| crystal | symmetry | theory | Sn-site bond length averaged over the 6 nearest neighbours [Å] |
|---|---|---|---|
| Sn5S2Se3 | C2/m, No. 12 | PBEsol | 2.929 |